InGaAlN3 in P21, #4, (001) surface, 4.9 Å thin film
functional: GGA-PBEsol
average nearest-neighbor distance ⟨dNN⟩: 1.869 Å
distance between the top and bottom atomic planes of the slab: 3.552 Å
shortest interatomic distance d_min: 1.793 Å

MoGe2 in Pnma, (010) surface, 6.9 Å film
functional: GGA-PBE
average nearest-neighbor distance ⟨dNN⟩: 2.575 Å
distance between the top and bottom atomic planes of the slab: 5.390 Å
shortest interatomic distance d_min: 2.536 Å

B2 RuSi, (110) surface, 8.3 Å thin film
functional: GGA-PBE
average nearest-neighbor distance ⟨dNN⟩: 2.491 Å
distance between the top and bottom atomic planes of the slab: 6.257 Å
shortest interatomic distance d_min: 2.443 Å

Ru2IrNi2Al5 in P4mm, (110) surface, 8.4 Å film
functional: GGA-PBEsol
average nearest-neighbor distance ⟨dNN⟩: 2.486 Å
distance between the top and bottom atomic planes of the slab: 6.505 Å
shortest interatomic distance d_min: 2.370 Å

PdTe2 in P-3m1, #164, (10-10) surface, 7.0 Å thin film
functional: GGA-PBEsol
average nearest-neighbor distance ⟨dNN⟩: 2.631 Å
distance between the top and bottom atomic planes of the slab: 5.417 Å
shortest interatomic distance d_min: 2.628 Å

GaSb in I-4m2, #119, (100) surface, 8.3 Å thin film
functional: GGA-PBE
average nearest-neighbor distance ⟨dNN⟩: 2.847 Å
distance between the top and bottom atomic planes of the slab: 5.815 Å
shortest interatomic distance d_min: 2.805 Å

WRuO4 in Cmmm, (100) surface, 10.1 Å film
functional: GGA-PBEsol
average nearest-neighbor distance ⟨dNN⟩: 1.921 Å
distance between the top and bottom atomic planes of the slab: 9.770 Å
shortest interatomic distance d_min: 1.801 Å

SnSb in I-4m2, (100) surface, 12.1 Å film
functional: GGA-PBE
average nearest-neighbor distance ⟨dNN⟩: 3.039 Å
distance between the top and bottom atomic planes of the slab: 9.336 Å
shortest interatomic distance d_min: 2.973 Å

rutile VO2, (100) surface, 11.4 Å thin film
functional: GGA-PBEsol
remark: doubtful
average nearest-neighbor distance ⟨dNN⟩: 1.839 Å
distance between the top and bottom atomic planes of the slab: 11.11 Å
shortest interatomic distance d_min: 1.742 Å

FeCoNi in P2/m, (001) surface, 6.1 Å film
functional: GGA-PBE
average nearest-neighbor distance ⟨dNN⟩: 2.457 Å
distance between the top and bottom atomic planes of the slab: 4.060 Å
shortest interatomic distance d_min: 2.452 Å

BiSb, (11-20) surface slab, ~9 Å thick, outermost Sb replaced by Pb
functional: GGA-PBE
average nearest-neighbor distance ⟨dNN⟩: 3.052 Å
thickness excluding van der Waals radii: 6.661 Å
shortest interatomic distance between a substituted site and the remainder of the film: 3.117 Å

ScB2N3 in C2/m, #12, (100) surface, 15.9 Å thin film
functional: GGA-PBE
average nearest-neighbor distance ⟨dNN⟩: 1.583 Å
distance between the top and bottom atomic planes of the slab: 14.43 Å
shortest interatomic distance d_min: 1.434 Å

MgZnO2 in P4/mmm, #123, (110) surface, 8.6 Å thin film
functional: GGA-PBE
average nearest-neighbor distance ⟨dNN⟩: 2.133 Å
distance between the top and bottom atomic planes of the slab: 6.577 Å
shortest interatomic distance d_min: 2.105 Å

4H-ZnSe in P63mc, (10-10) surface, 6.9 Å film
functional: r²SCAN
average nearest-neighbor distance ⟨dNN⟩: 2.362 Å
distance between the top and bottom atomic planes of the slab: 6.296 Å
shortest interatomic distance d_min: 2.304 Å

PtNiSi2 in Pmc21, #26, (010) surface, 17.6 Å thin film
functional: GGA-PBE
average nearest-neighbor distance ⟨dNN⟩: 2.338 Å
distance between the top and bottom atomic planes of the slab: 16.26 Å
shortest interatomic distance d_min: 2.287 Å

ZrTiO4 in P21, #4, (001) surface, 5.1 Å thin film
functional: r²SCAN
average nearest-neighbor distance ⟨dNN⟩: 1.942 Å
distance between the top and bottom atomic planes of the slab: 4.398 Å
shortest interatomic distance d_min: 1.901 Å

InGaZnO4 in R3m, #160, (11-20) surface, 5.0 Å thin film
functional: GGA-PBEsol
average nearest-neighbor distance ⟨dNN⟩: 1.936 Å
distance between the top and bottom atomic planes of the slab: 3.555 Å

Cu, (110) surface, 7.6 Å thin film
functional: GGA-PBEsol
average nearest-neighbor distance ⟨dNN⟩: 2.466 Å
distance between the top and bottom atomic planes of the slab: 6.158 Å
shortest interatomic distance d_min: 2.464 Å

rocksalt LiI, (110) surface, 8.5 Å thin film
functional: GGA-PBE
average nearest-neighbor distance ⟨dNN⟩: 2.753 Å
distance between the top and bottom atomic planes of the slab: 6.783 Å
shortest interatomic distance d_min: 2.725 Å

VS2 in P42/mnm, #136, (100) surface, 14.2 Å thin film
functional: GGA-PBEsol
average nearest-neighbor distance ⟨dNN⟩: 2.242 Å
distance between the top and bottom atomic planes of the slab: 13.89 Å
shortest interatomic distance d_min: 2.178 Å

C40 VSi2 in P6222, #180, (0001) surface, 6.3 Å thin film
functional: GGA-PBEsol
average nearest-neighbor distance ⟨dNN⟩: 2.474 Å
distance between the top and bottom atomic planes of the slab: 4.330 Å
shortest interatomic distance d_min: 2.425 Å

MoRu in Pm-3m, #221, (110) surface, 13.2 Å thin film
functional: GGA-PBE
remark: doubtful: the cells may differ in a second way, such as a distortion that only some of them made, so their differences needn't come from the stated change
average nearest-neighbor distance ⟨dNN⟩: 2.711 Å
distance between the top and bottom atomic planes of the slab: 11.92 Å
shortest interatomic distance d_min: 2.695 Å

TiZrCN in P4/mmm, #123, (110) surface, 6.7 Å thin film
functional: r²SCAN
average nearest-neighbor distance ⟨dNN⟩: 2.157 Å
distance between the top and bottom atomic planes of the slab: 4.632 Å
shortest interatomic distance d_min: 2.033 Å

Mg3P2 in Pn-3m, #224, (111) surface, 6.9 Å thin film
functional: r²SCAN
average nearest-neighbor distance ⟨dNN⟩: 2.505 Å
distance between the top and bottom atomic planes of the slab: 4.617 Å
shortest interatomic distance d_min: 2.447 Å

LiIr3 in Imm2, #44, (100) surface, 8.0 Å thin film
functional: GGA-PBEsol
average nearest-neighbor distance ⟨dNN⟩: 2.540 Å
distance between the top and bottom atomic planes of the slab: 7.178 Å
shortest interatomic distance d_min: 2.446 Å

GeSi2N4 in P21/m, #11, (010) surface, 7.5 Å thin film
functional: GGA-PBE
average nearest-neighbor distance ⟨dNN⟩: 1.716 Å
distance between the top and bottom atomic planes of the slab: 6.548 Å
shortest interatomic distance d_min: 1.613 Å

rutile HfO2 in P42/mnm, #136, (001) surface, 6.4 Å thin film
functional: GGA-PBEsol
average nearest-neighbor distance ⟨dNN⟩: 1.939 Å
distance between the top and bottom atomic planes of the slab: 4.934 Å
shortest interatomic distance d_min: 1.916 Å

Cd, (111) surface slab, ~13 Å thick, outermost Cd replaced by Sb
functional: GGA-PBEsol
average nearest-neighbor distance ⟨dNN⟩: 3.083 Å
shortest interatomic distance between a substituted site and the remainder of the film: 3.271 Å

Ni3Fe in I4/mmm, #139, (100) surface, 5.2 Å thin film
functional: GGA-PBEsol
average nearest-neighbor distance ⟨dNN⟩: 2.426 Å
distance between the top and bottom atomic planes of the slab: 3.476 Å
shortest interatomic distance d_min: 2.422 Å

VNbO4 in I-4m2, #119, (100) surface, 7.7 Å thin film
functional: GGA-PBEsol
average nearest-neighbor distance ⟨dNN⟩: 1.899 Å
distance between the top and bottom atomic planes of the slab: 6.248 Å
shortest interatomic distance d_min: 1.817 Å

GaAlO3 in R3c, (11-20) surface, 9.8 Å film
functional: GGA-PBEsol
average nearest-neighbor distance ⟨dNN⟩: 1.857 Å
distance between the top and bottom atomic planes of the slab: 9.334 Å
shortest interatomic distance d_min: 1.759 Å

BiSbIBr5, ultrathin sheet
functional: GGA-PBE
average nearest-neighbor distance ⟨dNN⟩: 2.879 Å
thickness excluding van der Waals radii: 3.555 Å
unit-cell edge length a: 7.304 Å
length of lattice vector b: 7.408 Å
mean I–neighbor distance (2 nearest neighbors): 3.069 Å
mean Br–neighbor distance (2 nearest neighbors): 2.883 Å